First-principles data

compound; system; method; remark; chemical shift ΔE_b of the silicon 2p3/2 binding energy relative to silicon bonded to 3 chlorine atoms and to silicon in Si₂Cl₆ vapour [eV]
non-crystalline SiO₂ carrying 4.1 OH per nm² of surface; "Si atom (in Cl3Si2; bonded to 3 Cl and Si) of the adsorbed product of the step O-H* + (O)2Si(SiCl3)Cl* → (O)3Si(SiCl3)* + HCl (earlier: Si2Cl6 binds at O-H and loses Cl as HCl, then the grafted group loses Cl as HCl to another O-H; SiCl3 = trichlorosilyl), coverage 0.69 per nm²"; PBEsol ΔSCF on r²SCAN+rVV10 geometries; "not checked against measurements; one small patch, and a learned potential made the glass; the surface is metastable, as it has a lower form; the product may have lower forms"; -0.65